AgMg2GaSe4 [I-42m] / r2SCAN and r2SCAN+rVV10 / ε_inf: 5.54 / ionic permittivity: 2.40 / RI: 2.35 / refractive index anisotropy (Δn): 0.061 / reflectivity below the band gap: 0.163 / αel: 29.0 Å³ per formula unit
NiMnP2O7 [C2] / r2SCAN+U and HSE06 / ε_inf: 3.01 / ionic permittivity: 6.77 / RI: 1.74 / refractive index anisotropy (Δn): 0.022 / reflectivity below the band gap: 0.072 / αel: 11.5 Å³ per formula unit
Ti2Ru3Sb2 [R3m] / r2SCAN / ε_inf: 24.5 / ionic permittivity: 23.6 / RI: 4.95 / refractive index anisotropy (Δn): 0.075 / reflectivity below the band gap: 0.441 / αel: 24.9 Å³ per formula unit
Tl2Zn(H2P2O7)2·2H2O [P-1] / r2SCAN / ε_inf: 2.65 / ionic permittivity: 5.59 / RI: 1.63 / refractive index anisotropy (Δn): 0.036 / reflectivity below the band gap: 0.057 / αel: 31.4 Å³ per formula unit
Y2TeS2 [Immm] / HSE06 / ε_inf: 5.85 / RI: 2.42 / refractive index anisotropy (Δn): 0.280 / reflectivity below the band gap: 0.172 / αel: 22.0 Å³ per formula unit
MnInMoF6 [P-31c] / r2SCAN+U and HSE06 / ε_inf: 2.55 / ionic permittivity: 8.06 / RI: 1.60 / refractive index anisotropy (Δn): 0.021 / reflectivity below the band gap: 0.053 / αel: 13.0 Å³ per formula unit
manganese iron cyclotetraphosphate [C2/c] / r2SCAN+U and HSE06 / ε_inf: 2.62 / ionic permittivity: 3.41 / RI: 1.62 / refractive index anisotropy (Δn): 0.020 / reflectivity below the band gap: 0.056 / αel: 18.6 Å³ per formula unit
InTeSe [P21/c] / r2SCAN and r2SCAN+rVV10 / ε_inf: 12.7 / ionic permittivity: 9.34 / RI: 3.56 / refractive index anisotropy (Δn): 1.228 / reflectivity below the band gap: 0.315 / αel: 17.5 Å³ per formula unit
Li3Sr2C6O6N6F [P63/m] / HSE06 / ε_inf: 2.96 / RI: 1.72 / refractive index anisotropy (Δn): 0.250 / reflectivity below the band gap: 0.070 / αel: 23.3 Å³ per formula unit
Sr2YAg5S6 [C2/m] / HSE06 / ε_inf: 6.05 / RI: 2.46 / refractive index anisotropy (Δn): 0.125 / reflectivity below the band gap: 0.178 / αel: 46.4 Å³ per formula unit
MgHfN2 [Pnma] / HSE06 / ε_inf: 5.49 / RI: 2.34 / refractive index anisotropy (Δn): 0.194 / reflectivity below the band gap: 0.161 / αel: 7.43 Å³ per formula unit
LaYF6 [P42/m] / r2SCAN / ε_inf: 2.46 / RI: 1.57 / refractive index anisotropy (Δn): 0.005 / reflectivity below the band gap: 0.049 / αel: 9.12 Å³ per formula unit / highest polar LO phonon frequency: 540 1/cm
KLaFe(CN)6 [P-31c] / r2SCAN / ε_inf: 2.98 / ionic permittivity: 3.05 / RI: 1.73 / refractive index anisotropy (Δn): 0.012 / reflectivity below the band gap: 0.071 / αel: 26.0 Å³ per formula unit
ScRhTe [F-43m] / r2SCAN / ε_inf: 15.1 / ionic permittivity: 5.18 / RI: 3.88 / refractive index anisotropy (Δn): 0.000 / reflectivity below the band gap: 0.349 / αel: 12.2 Å³ per formula unit
HfSnO4 [I41/a] / r2SCAN (remark: has imaginary modes) / ε_inf: 4.62 / RI: 2.15 / refractive index anisotropy (Δn): 0.085 / reflectivity below the band gap: 0.133 / αel: 8.86 Å³ per formula unit / highest polar LO phonon frequency: 737 1/cm
CaLaCr2O6 [Pmn21] / HSE06 / ε_inf: 5.98 / RI: 2.45 / refractive index anisotropy (Δn): 0.277 / reflectivity below the band gap: 0.176 / αel: 16.6 Å³ per formula unit
Ag2HfS3 [Cmce] / HSE06 / ε_inf: 7.97 / RI: 2.82 / refractive index anisotropy (Δn): 0.164 / reflectivity below the band gap: 0.227 / αel: 20.4 Å³ per formula unit
Cs2CoS2 [Ibam] / r2SCAN+rVV10 and HSE06 / ε_inf: 4.01 / ionic permittivity: 3.55 / RI: 2.00 / refractive index anisotropy (Δn): 0.223 / reflectivity below the band gap: 0.111 / αel: 18.3 Å³ per formula unit
CuAl5Te8 [C2] / HSE06 / ε_inf: 7.40 / RI: 2.72 / refractive index anisotropy (Δn): 0.015 / reflectivity below the band gap: 0.214 / αel: 68.6 Å³ per formula unit
YFeF6 [Fm-3m] / HSE06 / ε_inf: 2.04 / RI: 1.43 / refractive index anisotropy (Δn): 0.000 / reflectivity below the band gap: 0.031 / αel: 8.54 Å³ per formula unit
BaLaMnNbO6 [P1] / r2SCAN+U and HSE06 / ε_inf: 4.57 / ionic permittivity: 27.5 / RI: 2.14 / refractive index anisotropy (Δn): 0.032 / reflectivity below the band gap: 0.132 / αel: 17.8 Å³ per formula unit
La2CuS4 [P21/c] / r2SCAN / ε_inf: 7.61 / ionic permittivity: 15.0 / RI: 2.76 / refractive index anisotropy (Δn): 0.060 / reflectivity below the band gap: 0.219 / αel: 25.5 Å³ per formula unit
In2AlSb3 [I-4m2] / HSE06 / ε_inf: 12.1 / RI: 3.48 / refractive index anisotropy (Δn): 0.009 / reflectivity below the band gap: 0.306 / αel: 36.9 Å³ per formula unit
NaCaP3O9 [P-1] / HSE06 / ε_inf: 2.44 / RI: 1.56 / refractive index anisotropy (Δn): 0.028 / reflectivity below the band gap: 0.048 / αel: 13.5 Å³ per formula unit